First-principles data

MoSeS in No. 164 by HSE06 => computed direct gap Eg^dir 1.99 eV
Ti2O3F2 in No. 65 by r2SCAN => total magnetic moment per atom 0.0 μ_B/atom